a parallel bilayer of GaSe-type GaTe sliding from AbbA BccB to AbbA CaaC stacking, sites lettered from the bottom, anions in capitals by r2SCAN+rVV10 (remark: not checked against measurements) → shear domain wall energy γDW from the Frenkel-Kontorova model 0.721 eV/nm, energy per unit length of a tensile strain soliton (FK model) 1.147 eV/nm, domain wall (DW) width (tensile type, Frenkel-Kontorova estimate) 6.92 nm
a bilayer of H-MoSTe (Te-Mo-S from the bottom) on H-MoSTe (S-Mo-Te from the bottom) sliding from AbA BcB to AbA CaC stacking, sites lettered from the bottom, anions in capitals by r2SCAN+rVV10 (remark: not checked against measurements) → shear domain wall energy γDW from the Frenkel-Kontorova model 0.773 eV/nm, energy per unit length of a tensile strain soliton (FK model) 1.236 eV/nm, domain wall (DW) width (tensile type, Frenkel-Kontorova estimate) 7.21 nm
bilayer of GaSe-type GaInS2 (S-In-Ga-S from the bottom) on GaSe-type GaInS2 (S-Ga-In-S from the bottom) sliding from AbbA BccB to AbbA CaaC stacking, stacking notation starts at the bottom, capitals mark anions by rev-vdW-DF2 (remark: not checked against measurements) → shear domain wall energy γDW from the Frenkel-Kontorova model 0.640 eV/nm, energy per unit length of a tensile strain soliton (FK model) 1.050 eV/nm, domain wall (DW) width (tensile type, Frenkel-Kontorova estimate) 6.34 nm
parallel bilayer MoSi2N4, AbBcBbA BcCaCcB → AbBcBbA CaAbAaC sliding, out-of-plane pressure of 2 GPa, stacking labeled bottom to top, anions in uppercase by DFT-LDA (remark: not checked against measurements) → shear domain wall energy γDW from the Frenkel-Kontorova model 1.918 eV/nm, energy per unit length of a tensile strain soliton (FK model) 3.245 eV/nm, domain wall (DW) width (tensile type, Frenkel-Kontorova estimate) 9.82 nm